Simulation summary

We ran r2SCAN meta-GGA on Li3Rh3GeO8 (space group R-3m) and found that its energy above the convex hull is 26 meV atom⁻¹, its cohesion energy is 4.70 eV/atom and its mass per unit volume is 5.92 g/cm^3.
When V5WRh2 (space group Amm2) is calculated with r2SCAN meta-GGA, the volume per atom is 13.6 Å3/atom.
When SrTi4O8 (space group C2/m) is calculated with r2SCAN+U, the Ti–O nearest-neighbor distance is 1.96 angstrom and the Sr–O nearest-neighbor distance is 2.56 angstrom.
We ran r2SCAN+rVV10 on Rb3LiPu2S6 (space group C2/m) and found that its energy above the convex hull is 17 meV atom⁻¹, its cohesion energy is 4.19 eV/atom, its mass per unit volume is 4.87 g/cm^3 and its ΔHf (incl. SOC) is -1.707 eV/atom.
When Ag4AuSb (space group Pm) is calculated with HSE06 hybrid DFT, the computed electronic band gap is 0.00 eV.
We ran r2SCAN+rVV10 shifted to the HSE06 gap on BaICl (space group Pnma) and found that its long-wavelength refractive index is 1.95, its ε_inf is 3.79, its real refractive index (589 nm) is 1.99, its long-wavelength birefringence is 0.022, its birefringence Δn at 589 nm is 0.024 and its Abbe value is 30.
When ordered Hf0.5Ti0.5Zn3 (space group P4/mmm) is calculated with r2SCAN meta-GGA, the absolute value of the nuclear quadrupole coupling constant of titanium is 4.59 MHz and the highest Ti NQR frequency is 0.983 MHz.
We ran r2SCAN meta-GGA on alpha-Tl and found that its 11 component of the elastic stiffness tensor in Voigt notation is 36.0 GPa, its 12 component of the elastic stiffness tensor in Voigt notation is 29.9 GPa, its 13 component of the elastic stiffness tensor in Voigt notation is 26.7 GPa, its 33 component of the elastic stiffness tensor in Voigt notation is 52.0 GPa and its 44 component of the elastic stiffness tensor in Voigt notation is 7.3 GPa. Experiment gives it a C11 of 40.8 GPa (hexagonal, single crystal, 298 K, adiabatic), a C12 of 35.4 GPa (hexagonal, single crystal, 298 K, adiabatic), a C13 of 29 GPa (hexagonal, single crystal, 298 K, adiabatic), a C33 of 54.9 GPa (hexagonal, single crystal, 298 K) and a C44 of 7.2 GPa (hexagonal, single crystal, 298 K).